Calculated properties

Within optB88-vdW//rev-vdW-DF2, the elementary step SiH₂CH₃* + * → SiHCH₃* + H* on Ru(0001) (remark: the same calculation in rev-vdW-DF2 missed its lab check; a bond is so stretched that an adsorbate may be little more than its pieces) is found to have a forward activation barrier from the adsorbed reactant of 0.15 eV.
Within r²SCAN+rVV10//rev-vdW-DF2, the elementary step Si₂H₆* → SiH₃SiH₂* + H* on F-covered Mo(110) with 10.7 preadsorbed F atoms per nm² (1.12 nm² cell) (remark: the same calculation in rev-vdW-DF2 missed its lab check on clean surfaces' barriers; the layer rearranges into a higher form than its reference, and a lower one may exist; an adsorbed state may be short-lived; it may split as it lands; the layer has a lower arrangement that the search missed) is found to have a forward activation barrier from the adsorbed reactant of 0.03 eV.